Computed values

| Formula | Symmetry | System | Functional | Remark | Result |
|---|---|---|---|---|---|
| AlPt<sub>5</sub>Mg<sub>4</sub> | P4/mmm, no. 123 | (101) slab, 8.6 Å film | DFT (PBEsol) | - | density of states within about 0.2 eV of the Fermi level 0.315 states/eV per atom |
| CuHfGeSi | P4/nmm, no. 129 | (101) slab, 10.3 Å film | DFT (PBEsol) | - | density of states within about 0.2 eV of the Fermi level 0.506 states/eV per atom |
| Au<sub>4</sub>Ca<sub>5</sub>Ge | P4/mmm, no. 123 | (110) slab, 5.0 Å film | DFT (PBEsol) | doubtful | density of states within about 0.2 eV of the Fermi level 0.586 states/eV per atom |
| AuCa<sub>2</sub>Sr | P4mm, no. 99 | (110) slab, 5.3 Å film | DFT (r2SCAN) | - | density of states within about 0.2 eV of the Fermi level 0.988 states/eV per atom |
| C49 HfGe<sub>2</sub> | - | (100) slab, 9.5 Å film | WC | - | density of states within about 0.2 eV of the Fermi level 0.528 states/eV per atom |
| NiYGe<sub>3</sub> | Cmmm, no. 65 | (100) slab, 8.1 Å film | DFT (PBEsol) | - | density of states within about 0.2 eV of the Fermi level 0.503 states/eV per atom |
| PrCo2B2 | I4/mmm | (101) surface, 13.2 Å film | DFT (PBEsol) | - | density of states within about 0.2 eV of the Fermi level 1.545 states/eV per atom; spin polarisation near the Fermi level 66.57 %; largest spin moment on one atom 2.016 μB |
| Mn<sub>3</sub>N<sub>2</sub> | R-3c, no. 167 | (0001) slab, 9.1 Å film | DFT (PBEsol) | - | density of states within about 0.2 eV of the Fermi level 0.828 states/eV per atom; spin polarisation near the Fermi level -24.45 %; largest spin moment on one atom 1.534 μB |
| Zr<sub>3</sub>SiO | Cmcm, no. 63 | - | optPBE-vdW | - | density of states within about 0.2 eV of the Fermi level 0.369 states/eV per atom |
| Ru<sub>4</sub>TiGe<sub>3</sub> | I4/mmm, no. 139 | (100) slab, 10.6 Å film | DFT (PBEsol) | doubtful | density of states within about 0.2 eV of the Fermi level 0.510 states/eV per atom |
| ScAlGe | Cmcm | (100) surface, 5.9 Å film | mBEEF | doubtful | density of states within about 0.2 eV of the Fermi level 0.518 states/eV per atom |
| IrTa | Pmma, no. 51 | (100) slab, 20.6 Å film | mBEEF | - | density of states within about 0.2 eV of the Fermi level 0.672 states/eV per atom |
| PtLa<sub>2</sub>Si<sub>2</sub> | C2/m, no. 12 | (010) slab, 6.4 Å film | DFT (PBEsol) | - | density of states within about 0.2 eV of the Fermi level 0.842 states/eV per atom |
| AgCaSr | C2/m, no. 12 | - | r2SCAN+D3(BJ) | - | density of states within about 0.2 eV of the Fermi level 0.708 states/eV per atom |
| BiGa<sub>4</sub>In | - | (11-20) surface slab, about 7 Å thick, with Sn for the outermost Ga | N12 | doubtful | density of states within about 0.2 eV of the Fermi level 0.548 states/eV per atom |
| InZnY<sub>2</sub> | Fm-3m, no. 225 | (110) slab, 5.1 Å film | DFT (LDA) | - | density of states within about 0.2 eV of the Fermi level 1.104 states/eV per atom |
| Ni<sub>7</sub>Co<sub>2</sub> | P-31m, no. 162 | (11-20) slab, 8.5 Å film | DFT (PBEsol) | - | density of states within about 0.2 eV of the Fermi level 1.326 states/eV per atom; spin polarisation near the Fermi level -73.50 %; largest spin moment on one atom 1.834 μB |
| AgPd<sub>2</sub>Ti<sub>2</sub> | - | (100) surface slab, about 15 Å thick (on the ordered crystal's own axes), with Ni for the outermost Pd | DFT (r2SCAN) | - | density of states within about 0.2 eV of the Fermi level 0.849 states/eV per atom; spin polarisation near the Fermi level 25.33 %; largest spin moment on one atom 1.254 μB |
| CuWTa<sub>2</sub> | P4/mmm, no. 123 | (110) slab, 11.5 Å film | r2SCAN+SOC | doubtful | density of states within about 0.2 eV of the Fermi level 0.777 states/eV per atom |
| Sn<sub>2</sub>Ni<sub>3</sub>CuAu | Cm, no. 8 | (010) slab, 9.8 Å film | N12 | - | density of states within about 0.2 eV of the Fermi level 0.640 states/eV per atom |
| Pt<sub>5</sub>Co<sub>3</sub> | P4/mmm, no. 123 | - | HSEsol | doubtful: the cells may be in different spin or electronic states, so their differences needn't come from the stated change | density of states within about 0.2 eV of the Fermi level 0.367 states/eV per atom; spin polarisation near the Fermi level -27.76 %; largest spin moment on one atom 2.384 μB |
| ZrAuCu | - | (100) film, about 8 Å thick, with Ti for the outermost Au | WC | - | density of states within about 0.2 eV of the Fermi level 1.017 states/eV per atom; largest spin moment on one atom 0.002 μB |
| Ti<sub>3</sub>CN<sub>2</sub> | P4/nmm, no. 129 | (100) slab, 9.0 Å film | MS1 | - | density of states within about 0.2 eV of the Fermi level 0.396 states/eV per atom |
| RhSr<sub>3</sub>N<sub>3</sub> | P6<sub>3</sub>/m, no. 176 | (0001) slab, 5.3 Å film | DFT (r2SCAN) | - | density of states within about 0.2 eV of the Fermi level 1.214 states/eV per atom |
| AlNiGe | F-43m, no. 216 | (110) slab, 9.9 Å film | HSEsol | doubtful | density of states within about 0.2 eV of the Fermi level 0.236 states/eV per atom |
| MgLaCuZn | F-43m | (110) surface, 9.7 Å film | DFT (r2SCAN) | - | density of states within about 0.2 eV of the Fermi level 0.557 states/eV per atom |
| MoW<sub>2</sub>Nb<sub>8</sub> | C2/m, no. 12 | (110) slab, 8.5 Å film | DFT (PBEsol) | - | density of states within about 0.2 eV of the Fermi level 0.945 states/eV per atom |
| Sc5Ru4In | P4/mmm | (101) surface, 9.4 Å film | hybrid DFT (HSE06) | - | density of states within about 0.2 eV of the Fermi level 0.511 states/eV per atom |
| Ag<sub>2</sub>AuLa<sub>6</sub> | P-3m1, no. 164 | (10-11) slab, 8.5 Å film | hybrid DFT (HSE06) | - | density of states within about 0.2 eV of the Fermi level 0.880 states/eV per atom |
| Ta3Mo | P21/m | (001) surface, 11.0 Å film | r2SCAN+SOC | - | density of states within about 0.2 eV of the Fermi level 0.902 states/eV per atom |
| IrCo2NiGa4 | R-3m | (11-20) surface, 10.3 Å film | HISS | - | density of states within about 0.2 eV of the Fermi level 0.236 states/eV per atom; spin polarisation near the Fermi level -0.04 %; largest spin moment on one atom 1.890 μB |
| Au<sub>3</sub>Yb | Pmmn, no. 59 | - | r2SCAN-L | doubtful | density of states within about 0.2 eV of the Fermi level 0.336 states/eV per atom |